First-principles data

Calculations on a complex of substitutional N and substitutional B (N_Si–B_Si) in c-Si (charge -1, spin 1/2, about C3v symmetry, nucleus: Si with 4 Si at 2.35 to 2.36 Å, 8.13 Å from the atom with the most spin, mean of 3 alike) with DFT-HSE06 (remark: sensitive to the k-mesh; rough, as it's sensitive to the k-mesh; the isotropic part lacks core polarization) yield a ²⁹Si HFC Axx (principal value of smallest magnitude) of -4.44 MHz, a ²⁹Si A-tensor principal component of second-largest magnitude of -4.60 MHz and a largest-magnitude principal component of A(²⁹Si) of -5.20 MHz.